With r²SCAN+rVV10, we obtain for La-substituted GaN in the layered hexagonal phase, kept flat, with La at 33.3% cation-site occupancy (epitaxial constraint: wurtzite-phase (0001), biaxial strain +3%, single quasirandom configuration, Ga$_{32}$La$_{16}$N$_{48}$) (remark: the same calculation in HSE06 missed its lab check) a theoretical band gap (counting any defect levels) of 1.33 eV.

Calculations on the gas-phase reaction Ir(Me-amd)(cod) + H2 → IrH(cod) + HMe-amd (Me-amd: N,N'-dimethylacetamidinato, cod: 1,5-cyclooctadiene) with r²SCAN-D4//PBE0-D3(BJ) (remark: not checked against measurements) yield a reaction enthalpy at 298 K of 165.6 kJ/mol.

Calculations on the H-N pair (H$_{\mathrm{i}}$–N$_{\mathrm{Se}}$) in ZnSe (charge 0, C3v symmetry, local vibrational mode: the highest of 4, mainly a stretch of N-H) with r²SCAN yield an anharmonic fundamental wavenumber (along this mode alone) of 3193 cm-1, an anharmonic first-overtone wavenumber of 6224 cm-1, an anharmonic fundamental wavenumber (with D in place of H) of 2362 cm-1, an anharmonic H/D wavenumber ratio of 1.352 and an anharmonic change of the wavenumber (from the harmonic one) of -4.7 %.

With transition-state theory with Eckart tunneling on PW6B95-D3(BJ)//ωB97X-D3(BJ), we obtain for the gas-phase ligand exchange Ir(acac)(CO)2 + Si2H6 → IrH(CO)2 + CH3C(O)CHC(CH3)OSiH2SiH3 (acac: acetylacetonate) (remark: not checked against measurements) a log10 of the rate constant in cm³ molecule⁻¹ s⁻¹ (100 °C, high-pressure limit) of -28.4, a log10 of the rate constant in cm³ molecule⁻¹ s⁻¹ (200 °C, high-pressure limit) of -25.4, a log10 of the rate constant in cm³ molecule⁻¹ s⁻¹ (300 °C, high-pressure limit) of -23.5 and a log10 of the rate constant in cm³ molecule⁻¹ s⁻¹ (400 °C, high-pressure limit) of -22.1.

Calculations on gaseous cyclo[C(CH2)CHCHCHCH] with PBE0-D3(BJ) yield a C-H distance of 1.08 Å, a shortest C-C distance of 1.340 Å and a longest C-C distance of 1.47 Å.

With r²SCAN, we obtain for the H-Ge pair (H$_{\mathrm{i}}$–Ge$_{\mathrm{Si}}$) in 4H-SiC (4H polytype, charge +1, Cs symmetry, atom: the defect's H, with 1 C and 1 Si as neighbours) an on-site force constant (stiffest axis, with all other atoms held) of 25.8 eV/Å², an on-site force constant (middle axis, with all other atoms held) of 3.36 eV/Å², an on-site force constant (softest axis, with all other atoms held) of 0.99 eV/Å² and a harmonic zero-point energy with H less that with D of 71 meV.

With LAK on r²SCAN geometries, we obtain for an In atom (bonded to 6 O at 2.09 to 2.26 Å) in amorphous In-Ga-Zn-O (In:Ga:Zn = 3:2:1) (quenched, defect-free, sample ID 1) (remark: such values missed their lab check, which had only other elements; a learned potential made the glass) a quadrupole coupling C_Q of ¹¹⁵In of -158 MHz.

Calculations on the F-P pair (F$_{\mathrm{i}}$–P$_{\mathrm{Si}}$) in alpha-quartz SiO$_{2}$ (charge +1, spin 1/2, about C1 symmetry, nucleus: P with 4 O at 1.51 to 1.53 Å, part of the defect, 6.15 Å from the atom with the most spin) with PBEsol on HSE06 geometries (remark: HSE06, which gave the structure, may spread the hole too far) yield a net spin on the atom (in its Voronoi cell) of 0.000 electrons.

With r²SCAN+rVV10, we obtain for the reaction Ru(tmm)(CO)3 → C7H5O3Ru* + H* (by C-H scission; Ru(tmm)(CO)3 = tricarbonyl(trimethylenemethane)ruthenium) at a full inhibitor layer of benzaldehyde (bound by benzaldehyde → C7H5O* + ½ H2; 2.5 per nm²), less one molecule per cell, on clean Ru(0001) surface (surface cell area 1.57 nm²) a Bader charge of the reacting C atom at the transition state of -0.38 e and a Bader charge of the reacting H atom at the transition state of -0.04 e.

Calculations on an O atom (neighbours Zn at 1.93 Å (which has 4 O), Zn at 1.99 Å (4 O), Zn at 2.17 Å (4 O), In at 2.21 Å (4 O); 2.41 Å from the defect) at an O vacancy holding two H (charge +1; as two H on metals; the missing O was bonded to 2 In, 1 Ga and 1 Zn; nearest metals In at 2.1 Å, Zn at 2.2 Å, Ga at 2.3 Å, In at 2.7 Å and Zn at 3.1 Å) in am-InGaZnO$_{4}$ with HSE06 on r²SCAN geometries (remark: a learned potential made the glass; the structure isn't a minimum in HSE06; this form is never the stable one in HSE06) yield an isotropic ¹⁷O hyperfine coupling of -46.3 MHz, a principal ¹⁷O hyperfine value (smallest in size) of -21.2 MHz, a principal ¹⁷O hyperfine value (middle in size) of -21.5 MHz and a principal ¹⁷O hyperfine value (largest in size) of -96.2 MHz.

Calculations on an O atom (bonded to 4 In; 2.81 Å from the defect) at an O vacancy holding one H (charge -1; as H on metal; the missing O was bonded to 2 In and 2 Zn; nearest metals Zn at 1.8 Å, In at 2.0 Å, Zn at 2.3 Å, In at 2.7 Å and In at 3.7 Å) in amorphous In-Ga-Zn-O (In:Ga:Zn = 5:1:6) with LAK on r²SCAN geometries (remark: such values missed their lab check; a learned potential made the glass; it may ionize in a larger cell; metals trap two of the electrons, and in HSE06 such forms are almost never as stable as charge +1) yield a quadrupole coupling C_Q of ¹⁷O of 4.25 MHz.

With r²SCAN, we obtain for an O vacancy near an interface of the Hf$_{0.5}$Zr$_{0.5}$O$_{2}$/SiO$_{2}$/Si(001) stack (4.6 Å into the amorphous Hf0.5Zr0.5O2 from interface 2, the first interface of SiO2 with Hf0.5Zr0.5O2, total charge +1, reaction: H in the O vacancy → the vacancy + H on a nearby anion) (remark: one path at one site in one model; an end point may not be fully relaxed; the reactants have a lower arrangement; the end differs between HSE06 and r2SCAN; only H's modes are counted; not checked against measurements) a zero-point correction to the forward barrier (with hydrogen) of -0.048 eV, a zero-point correction to the forward barrier (with deuterium) of -0.034 eV, a zero-point correction to the reverse barrier (with hydrogen) of -0.158 eV, a zero-point correction to the reverse barrier (with deuterium) of -0.111 eV, a zero-point correction to the reaction energy (with hydrogen) of 0.110 eV and a zero-point correction to the reaction energy (with deuterium) of 0.078 eV.

Calculations on gaseous Se(OH) (name: hydroxoselenium) with ωB97X-D3(BJ) yield a Hirshfeld charge on the Se atom of 0.05 e, a Hirshfeld charge on the hydroxo ligand of -0.05 e, a Hirshfeld spin population on the Se atom of 0.84 and a Hirshfeld spin population on the hydroxo ligand of 0.16.

With HSE, we obtain for wurtzite-structure GaN with an overall cation-site Sc fraction of 50% and the dopants filling adjacent cation layers along c in turn (variable-cell relaxation to zero stress, Ga$_{24}$Sc$_{24}$N$_{48}$ supercell, single-domain state) (remark: not checked against measurements) a piezoelectric constant e33 of 1.18 C/m², a piezoelectric constant e31 of -0.36 C/m², a piezoelectric constant e15 of -0.29 C/m² and a piezoelectric constant e31,f of a clamped film of -0.92 C/m².

Calculations on an interstitial Fe atom in monoclinic HfO$_{2}$ (charge -1, spin 1/2, about C1 symmetry, nucleus: Fe with 4 O at 1.95 to 2.20 Å and 5 Hf at 2.55 to 2.74 Å, part of the defect and with the most spin) with r²SCAN on HSE06 geometries (remark: transition-metal guests' couplings missed their lab check; the orbital term is left out, and may be large) yield an isotropic ⁵⁷Fe hyperfine coupling a of -16.1 MHz and an axial ⁵⁷Fe hyperfine coupling b (A∥ = a + 2b) of -10.4 MHz.

Calculations on the gas-phase dissociative electron attachment e⁻ + RhCp(C2H4) → Rh(C2H4) + Cp⁻ with PBE0-D3(BJ)//ωB97X-D3(BJ) (remark: not checked against measurements) yield a thermochemical threshold energy at 0 K of 1.40 eV.

With r²SCAN, we obtain for an O atom (bonded to 4 Zn; 3.02 Å from the defect) at an O vacancy (charge +2; the missing O was bonded to 4 Zn; nearest metals Zn at 2.4 Å, Zn at 2.5 Å, Zn at 2.5 Å, Zn at 2.6 Å and Zn at 2.8 Å) in amorphous indium zinc oxide with an atomic In:Zn ratio of 1:3 (remark: such values missed their lab check; a learned potential made the glass) a quadrupole coupling C_Q of ¹⁷O of 1.03 MHz and a field-gradient asymmetry η of 0.42.

With HSE06 (relaxed in HSE06), we obtain for chlorine incorporated in place of oxygen in an amorphous oxide of In, Ga and Zn in the atomic ratio 2:1:2 (original local environment of the O site: 1 Zn at 1.88 Å, 1 Ga at 2.07 Å, 2 In at 2.16 and 2.34 Å) (remark: a learned potential made the glass; not checked against measurements; one site in one model) a reaction energy of filling the O vacancy (negative if favourable) (from ½Cl2, charge 0 when empty and +1 when filled, Fermi level at the conduction band minimum) of -1.66 eV and a reaction energy of filling the O vacancy (negative if favourable) (from ½Cl2, charge +2 when empty and +1 when filled, Fermi level at the conduction band minimum) of -1.06 eV.

Calculations on an N atom (in C6H18N3Sn; bonded to 2 C and Sn; one of 2 alike) of reacted Sn(NMe2)4 (split into C6H18N3Sn (on Al and Ru) and C2H6N (on Al and Ru)) on clean (110) surface of RuAl (adsorbed at an areal density of 1.00/nm²) with PBEsol ΔSCF on r²SCAN+rVV10 geometries (remark: its lab check passed, but had no case like this; other products may be lower) yield a core-level N 1s binding energy (from the Fermi level, calibrated to one measured line) of 397.79 eV.

Calculations on oxygen-deficient wurtzite ZnO (4.17% of O sites vacant, no charge compensation) (Zn$_{48}$O$_{46}$ periodic cell, no epitaxial constraint, relaxed lattice) with r²SCAN (remark: not checked against measurements) yield a static permittivity perpendicular to c (at fixed strain) of 9.36 and a static permittivity along c (at fixed strain) of 10.09.

With r²SCAN+rVV10, we obtain for SiHCl$_{3}$ on Mo(110) precovered with 0.5 ML O in threefold hollow sites, (2×1) cell (coverage 0.89 per nm², reacted: split into SiHCl2 (on O) and Cl (on Mo), 1 Si-Cl bond opened) (remark: not checked against measurements; other products may be lower) a reactive adsorption energy from the gas (negative if exothermic) of -2.03 eV.

Calculations on chlorine transfer from adsorbed SiClN(CH$_{3}$)$_{2}$ to the Si-terminated TiSi(210) surface (b < c < a setting) to form adsorbed SiN(CH$_{3}$)$_{2}$ with rev-vdW-DF2 yield a Si-Cl distance in the transition state (breaking bond) of 2.76 Å, a magnitude of the transition state's imaginary frequency (rigid slab) of 98 cm-1, a net Bader charge on the adsorbate in the transition state of -0.72 e and a zero-point correction to the forward barrier of -0.03 eV.

With B2GP-PLYP-D3(BJ)//ωB97X-D3(BJ), we obtain for the gas-phase dissociative ionization e⁻ + MoCp2(OMe)2 → MoCp2(OMe)⁺ + OCH3 + 2 e⁻ (remark: not checked against measurements) a thermochemical threshold energy at 0 K of 7.84 eV.

With scalar-relativistic r²SCAN, we obtain for an isolated system of two neutral gallium atoms (lowest electronic state found, classical scattering by the repulsive part of the potential, Ga striking Ga at rest, by laboratory energy) (remark: not checked against measurements) a nuclear stopping cross section (at 200 eV) of 365 eV Å², a nuclear stopping cross section (at 600 eV) of 699 eV Å², a nuclear stopping cross section (at 2000 eV) of 1270 eV Å² and a nuclear stopping cross section (at 6000 eV) of 1940 eV Å².

With HSE06-D3(BJ)//r²SCAN+rVV10 with a CCSD(T) cluster correction, we obtain for the etch step (*Si)(*SiF)2SiF + HF(g) → (*Si)(*SiF)SiF2 + *SiHF (HF breaking the Si-Si chain bond) on Si(110), with one F on each top Si atom (1.25 nm² cell) (remark: r2SCAN+rVV10 missed its lab check on barriers) an activation barrier (from the adsorbed state) of 2.30 eV, a transition-state energy (relative to the separated reactants) of 2.12 eV, a reverse barrier of 2.36 eV and an overall barrier (largest rise from any state to a later one) of 2.30 eV.

With r²SCAN-D4/SMD//B3LYP-D4, we obtain for the aqueous cleavage of the Si-O bond of SiH-O at a corner of the cage Si4O6, whose other corners bear H (a cluster model of hydrogen silsesquioxane) by water (neat H₂O, 3 added explicit H₂O, associative route other than the lowest-lying one located) (remark: this method missed its lab check; rough, as a constrained structure stands in for a saddle) a Gibbs energy barrier at 25 °C (largest rise from the reactants or any minimum reached first) of 47.5 kJ/mol.

With r²SCAN+rVV10 on rescaled PBEsol geometries, we obtain for the (335) face of cubic Cu (Fm$\bar{3}$m, no. 225) (off-cut from (111), not reconstructed) (remark: not checked against measurements) a surface energy of 2.02 J/m2. Experimentally, Cu (Fm-3m) has a mean surface energy of 1.67 J/m².

With PBEsol ΔSCF on r²SCAN+rVV10 geometries, we obtain for a Ru atom (in C14H17Ru; bonded to 6 C, and to 3 Ir of the surface) of reacted Ru(EtCp)2 (split into C14H17Ru (on Ir) and H (on Ir)) on clean Ir(111) surface (adsorbed at an areal density of 0.98/nm²) (remark: its lab check passed, but had no case like this; its calibration, in a metal, may not carry over; other products may be lower; less sure for a transition metal in a compound) a core-level Ru 3d5/2 binding energy (from the Fermi level, calibrated to one measured line) of 279.89 eV.

With a collision-limit estimate on CCSD(T)//PBE0-D3(BJ), we obtain for the gas-phase reaction Pt(CO)3(PEt3) → Pt(CO)2(PEt3) + CO (remark: not checked against measurements; at the collision or kT/h limit) a log10 of an upper bound on the high-pressure rate constant in s⁻¹ (300 °C) of 13.1 and a log10 of an upper bound on the high-pressure rate constant in s⁻¹ (400 °C) of 13.1.

With r²SCAN+rVV10 on rev-vdW-DF2 geometries, we obtain for an ordered monolayer of the carboxylic acid C13H26O2 (R-COOH → RCOO* + H*, R = dodecyl, H* on a surface anion) on bare (001)-oriented monoclinic WO$_{3}$ surface (remark: not checked against measurements; a small difference, which magnifies errors; at one density or more, protons moved, so the layer isn't quite the equation's product) a reaction energy per added molecule (on going from 1.84 to 3.69 per nm², negative if favourable) of -2.4 eV.

With r²SCAN+rVV10 on rev-vdW-DF2 geometries, we obtain for an ordered monolayer of the thiol C10H5F17S (R-SH → RS* + H*, R = 1H,1H,2H,2H-perfluorodecyl, H* on a surface anion) on bare wurtzite ZnO(10-10) (2.39 molecules per nm², 2 per cell) (remark: not checked against measurements) a reaction energy per molecule (from the uncoated surface and the gas, negative if favourable) of -2.89 eV.

Calculations on diamond(111), with one H on each top C atom with r²SCAN ΔSCF on r²SCAN+rVV10 geometries yield a core-level C 1s binding energy (interior line, about 2 Å deep, from the vacuum level, calibrated to one measured line) of 288.20 eV.